Simulation summary

MACE-MPA-0 (machine-learned potential) predicts that LuNiZn$_4$ in P$\bar{6}$m2 (remark: without LO-TO splitting) has a highest zone-center phonon frequency of 267 cm⁻¹. r²SCAN gives ZnAlSbS in R3m (on the lattice of ZnAlAsS) a mean distance to the nearest neighbour of 2.321 Å and a mean distance from the Sb site to its 4 nearest neighbours of 2.486 Å. DFT-LDA gives Cu$_2$CdZrS$_2$Se$_2$ in Fmm2 a calculated smallest direct gap of 0.903 eV. r2SCAN+D3(BJ) predicts that YLiSTe in R$\bar{3}$m has a calculated band gap of 2.32 eV.